First-principles data

With DFT (PBE), we obtain for a sheet of Sn3CdO4 (on the lattice of Sn3ZnO4) a calculated band gap of 1.5 eV.
With DFT-LDA, we obtain for ordered In0.5Ga0.5S (P-6m2) (using the InGaSe2 cell parameters) a calculated band gap of 0.4 eV.
With DFT (PBE), we obtain for BaI2 (Pnma) a calculated band gap of 3.2 eV.
Calculations on ordered Ge0.5Sn0.5O (P4mm) with rev-vdW-DF2 yield a calculated band gap of 0.8 eV.
Calculations on ZnSiO3 (Ibam) (started as Ibam) with DFT (PBEsol) yield a calculated band gap of 3.5 eV.
With GFN1-xTB (tight binding), we obtain for ordered ZrSe1.5S0.5 (Cm) (-0.5% isotropic strain within the (100) plane) (remark: doubtful: it relaxed to a cell whose proportions differ from the given one's by over 8%) a calculated band gap of 0.1 eV.
With LDA (VWN), we obtain for CoVAs2 (Pmn21) a calculated band gap of 0.0 eV.
With DFT (PBEsol), we obtain for Pb2HfZrO6 (P4/mmm) a calculated band gap of 2.3 eV.
With HSEsol, we obtain for a sheet of Fe2SeTe a calculated band gap of 0.0 eV.
Calculations on Cd3Se2Te (I4/mmm) with HSE06 hybrid DFT yield a calculated band gap of 0.0 eV.
Calculations on Cs4Au6S5 (P31m) (under an applied pressure of 1 GPa) with HSE06@PBE yield a calculated band gap of 3.1 eV.
With LAK, we obtain for Sc2YN3 (P-3m1) a calculated band gap of 0.5 eV.
With revPBE+D3(BJ), we obtain for SnSi4C5 (R3m) (+1.5% shear strain between [1-100] and [0001]) a calculated band gap of 1.0 eV.
With SCAN, we obtain for ZnCdSn2O6 (R3) (under an applied pressure of 10 GPa) a calculated band gap of 2.0 eV.
With DFT-LDA, we obtain for Ti2N2ClBr (Pmm2) (+0.75% isotropic strain within the (001) plane) a calculated band gap of 0.5 eV.
Calculations on NiGeSe2 (P4mm) (using the PbGeSe2 cell parameters) with HSEsol yield a calculated band gap of 0.0 eV.